{"formula": "Cd3BiPAs2", "sg": "P-6m2", "xc": "MACE-MPA-0 (machine-learned potential)", "remark": "without LO-TO splitting", "top zone-centre optical mode [1/cm]": 242}